| formula | system | functional | remark | result |
|---|---|---|---|---|
| H_i in a-In-Ga-Zn-O (In:Ga:Zn = 2:1:3) | charge +1, as a hydroxyl whose O is bonded to In at 2.12 Å, In at 2.32 Å, In at 2.60 Å, with the next O 2.18 Å from H | DFT-r2SCAN | a learned potential made the glass; this method's wavenumbers just missed their lab check | harmonic vibrational frequency of the O-H stretch 3631 1/cm; bond length d(O-H) 0.973 Å; Bader atomic charge of H 0.58 e |
| amorphous InGaZnO4 with a low mass density of 4.75 g cm⁻³ | O atom (bonded to 3 In and 1 Zn; 3.90 Å from the defect) at an O vacancy (charge +2; the missing O was bonded to 3 In; nearest metals In at 2.3 Å, In at 2.5 Å, In at 2.7 Å, Ga at 3.2 Å and Ga at 3.6 Å) | HSE06 on r2SCAN geometries | such values missed their lab check; a learned potential made the glass | ¹⁷O quadrupolar coupling constant C_Q 2.85 MHz |